First-principles data

Within r2SCAN+rVV10, KBi(BO3)2(0001) [R-3, #148] is found to have a semilocal ionisation energy of 4.71 eV and a semilocal electron affinity of 2.27 eV.

MoSn15Ge8Si7As [P1, #1] was studied in r2SCANh, where its formation energy equals 0.17 eV/atom.

Within r2SCAN, Ti6ON5 [C2/m] is found to have a magnetic moment of 0.00 μB/atom.

Within G₀W₀@r2SCAN, before the exciton, Ca10Al3Ti4Ta3Si10O50 [P-1, #2] is found to have a calculated band gap by G0W0, before the exciton of 5.56 eV.

Within r2SCAN+rVV10, Li4UO5 [I4/m] is found to have a formation energy of -2.73 eV/atom. When Li4UO5 (I4/m) is measured, the formation enthalpy is -2639.4 kJ/mol (298.15 K, solution calorimetry).

Within r2SCAN, Ta2OsIr4Pd [P4/mmm, #123] is found to have a magnetic moment of 0.00 μB/atom.

Within r2SCAN0, Sr16AuZr7O32 [P-1, #2] is found to have a density of 5.40 g/cm³.

Within PBEsol, NaCaTa2N4(01-15) [R-3m, #166] is found to have a work function of 1.86 eV.

Within revTPSS, Rh2ZnB2 [I4/mmm, #139] is found to have a density of 9.10 g/cm³ and a states at Fermi level of 0.25 per eV per atom.

Within r2SCAN+rVV10, CdAl6As4Se4 [F-43m] is found to have a formation energy of -0.70 eV/atom.

Within r2SCAN+rVV10, SrCaTeSe [R3m] is found to have a calculated band gap of 1.96 eV.

Within r2SCAN, a (320)-oriented surface of zinc titanium nitride (ZnTiN2) [Pna21, #33] (remark: may be polar) is found to have a surface energy of 1.87 J/m2.